Simulation summary

formula & space group & system & functional & result \\
\hline
Ga2SeS4 & I4/m & - & PET-MAD-S 1.6 (machine-learned potential) & formation enthalpy -0.53 eV atom⁻¹ \\
Pd2Ag2Zn & I4/mmm & - & DFT-r2SCAN & B$_0$ 133 GPa \\
(1 0 1) WTi$_4$Ge$_3$ surface & I4/mcm, #140 & 9.0 Å thin film & HSE12s & calculated bandgap 0.00 eV \\
ordered PbS$_{0.625}$Se$_{0.125}$Te$_{0.25}$ & P2/m, #10 & point defect Pb$_{\mathrm{S}}^{0}$ (site 3 of 3), 32 atoms per supercell, pure elements as reference & DFT-r2SCAN & E$_{form}$ 3.03 eV \\